Calculated properties

[optB88-vdW on rev-vdW-DF2 geometries] bare Co(0001), ordered monolayer of the phosphonic acid C8H19O3P (R-PO(OH)2 → RPO3H* + ½ H2, R = octyl), 3.81 molecules per nm², 1 per cell (remark: not checked against measurements; noisy by about 0.05 eV): surface work function prior to functionalisation = 5.23 eV
[r2SCAN+rVV10 on rev-vdW-DF2 geometries] bare Ag(111) substrate, ordered monolayer of the thiol C8H18S (R-SH → RS* + ½ H2, R = octyl), coverage 3.97 molecules nm⁻², 2 per surface cell (remark: not checked against measurements): surface work function prior to functionalisation = 4.55 eV
[optB88-vdW on rev-vdW-DF2 geometries] bare W(110) substrate, ordered monolayer of the phosphonic acid C8H19O3P (R-PO(OH)2 → RPO3* + H2, R = octyl), coverage 4.72 molecules nm⁻², 1 per surface cell (remark: not checked against measurements; noisy by about 0.05 eV): surface work function prior to functionalisation = 5.07 eV
[optB88-vdW on rev-vdW-DF2 geometries] bare Cu(111) substrate, ordered monolayer of the thiol C12H23F3S (R-SH → RS* + ½ H2, R = 12,12,12-trifluorododecyl), coverage 4.55 molecules nm⁻², 1 per surface cell (remark: not checked against measurements; noisy by about 0.05 eV): surface work function prior to functionalisation = 5.09 eV